DFT results

| Formula | Symmetry | Case | Method | Result |
|---|---|---|---|---|
| YNbRu2 | Fm-3m, cubic | 99Ru Mössbauer spectrum | r2SCAN | isomer shift against Ru metal (Ru) -0.09 mm/s; quadrupole coupling (Ru) 0.00 mm/s |
| AmTa4O11 | P6322, hexagonal | - | r2SCAN | magnetic moment 0.44 μB per atom |